B2 C1 S1 in I-42d; hybrid DFT (HSE06); calculated band gap 2.2 eV
rubidium calcium vanadium iodide RbCaVI6 in P312; DFT (PBEsol); density of states within about 0.4 eV of the Fermi level 0.456 states/eV per atom; spin polarisation near the Fermi level 99.44 %; largest spin moment on one atom 1.944 μB
I1 Pd1 Te1 in P4_2/mmc, Co-on-Pd substitution, substituted fraction x = 1/8; optB86b-vdW; density of states within about 0.4 eV of the Fermi level 0.330 states/eV per atom
barium calcium iron oxide BaCaFe2O6 in P4/mmm, Cd-on-Ca substitution, substituted fraction x = 1/4; WC (remark: doubtful: it includes the strain energy of another functional's geometry); substitution energy 5.1 eV
intermetallic Ag3CuAl3 in I4mm; r²SCAN+rVV10; density of states within about 0.2 eV of the Fermi level 0.241 states/eV per atom
palladium platinum silicide PdPt3Si8 in C2/m; GAM; calculated band gap 0.0 eV
CoAgAl2 in P-3m1; PET-OMat-S (machine-learned potential); formation energy -0.2 eV/atom
GdScGe in I4/mmm, (100) surface, 8.4 Å film; DFT (PBEsol); density of states within about 0.2 eV of the Fermi level 1.506 states/eV per atom; spin polarisation near the Fermi level -4.28 %; largest spin moment on one atom 7.239 μB
intermetallic CaPtGa in P-6m2; DFT (r2SCAN); lattice constant a 4.281 Å; lattice constant c 4.071 Å; density 7.836 g/cm³; mean distance to the nearest neighbour 2.715 Å; shortest distance between two atoms 2.471 Å
Br5 Cs2 I1 K4 in Cmmm; PET-OMat-S (machine-learned potential); formation energy -1.8 eV/atom
calcium chromium boride CaCr2B6 in Immm, neutral interstitial N atom, 27-atom supercell, elemental reference states; DFT (LDA) (remark: doubtful: it includes the strain energy of another functional's geometry); formation energy 1.6 eV
Mn1 Ni3 Se3 Te1 in R3m; optB86b-vdW; density of states within about 0.4 eV of the Fermi level 0.662 states/eV per atom
barium zinc indium germanide Ba6Zn3InGe4 in C2; PET-MAD-S 1.6 (machine-learned potential); volume 32 Å³/atom
intermetallic WCo3Ni4 in I4/mmm, neutral interstitial H atom, 32-atom supercell, elemental reference states; r²SCAN+rVV10 (remark: doubtful: it includes the strain energy of another functional's geometry); formation energy 0.2 eV
6H-SiC in P63mc, Mo substituting for Si (site 1 of 3), 4.17% Mo; AM05+SOC (remark: doubtful: the moment doesn't fit the electron count, so bands are partly filled on this k-mesh); calculated widest gap near the Fermi level 1.041 eV; calculated gap between filled and empty levels 0.000 eV; vs observed: undoped SiC (6H, P63mc): band gap = 3.03 eV (300 K)
pyrite-type PdN2 in Pa-3, Sn substituting for Pd, 1 in 16; N12 (remark: doubtful); substitution energy 1.1 eV